Calculated properties

DFT (r2SCAN) predicts that TaNiGa (space group P-62m) (-2% isotropic strain within the (0001) plane) has a density of states within about 0.2 eV of the Fermi level of 0.354 states/eV per atom, an energy relative to the unstrained cell of 8.661 meV/atom and a mean in-plane stress, positive in tension of -5.129 GPa.
HSE12s gives Y4Sb3S (space group Pmm2) a density of states within about 0.2 eV of the Fermi level of 0.277 states/eV per atom.
hybrid DFT (HSE06) gives MgSc2SiO6 (space group R-3) a formation energy of -3.23 eV/atom.
MACE-MPA-0 (machine-learned potential) gives Pb2ErNbO6 (space group Fm-3m) a lowest optical phonon at the zone centre (negative if imaginary) of -185.9 cm⁻¹.